Computed values

[ωB97X-D3(BJ)] gaseous BCl2(OiPr)⁻, doublet, anion of: dichloro(isopropoxy)borane (remark: the ion is at best metastable): shortest center-to-ligand B-Cl distance = 1.863 Å, maximum B–Cl distance (central atom to ligand) = 1.923 Å, B–O distance = 1.413 Å, Cl–B–Cl angle = 110 degrees, smallest chlorine–boron–oxygen angle = 110 degrees, largest ∠Cl–B–O = 113 degrees
[ωB97X-D3(BJ)] gaseous BCl2(dmp), name: dichloro(3-dimethylaminopropyl)borane: shortest center-to-ligand B-Cl distance = 1.841 Å, maximum B–Cl distance (central atom to ligand) = 1.862 Å, center-to-ligand B-C separation = 1.607 Å, B–N distance = 1.656 Å, smallest carbon–boron–chlorine angle = 112 degrees, largest ∠C–B–Cl = 118 degrees
[PBE0-D3(BJ)] gaseous BCl2(OSiH3): shortest centre–ligand B–Cl bond length = 1.751 Å, longest B-Cl bond length, centre to ligand = 1.765 Å, B-O bond distance, center to ligand = 1.332 Å, partial charge on the central B from IAO population analysis = 0.36 e, net Bader charge on the B center = 2.20 e
[ωB97X-D3(BJ)] gaseous BCl3(SMe2)⁻, doublet, in loosely held pieces, anion of: trichloro(dimethyl sulfide)boron: closest B-Cl distance = 1.860 Å, B–S distance = 1.891 Å